Computed values

When BCl3 adsorbed on the fluorinated m-HfO2(-111) surface with a surface F density of 18.3 nm⁻² (coverage 0.76 per nm², intact) is calculated with rev-vdW-DF2//r²SCAN+rVV10 (remark: not checked against measurements; the surface is metastable, as it has a lower form), the binding energy to the surface (negative if bound) is -0.32 eV.